{"formula": "PtS2", "case": "sheet, strained +2% along both in-plane axes", "xc": "PBE+SOC", "computed minimum direct energy gap [eV]": 1.759}
{"formula": "DyFe3B", "sg": "Imma", "xc": "DFT-PBE", "E_form [eV per atom]": -0.1}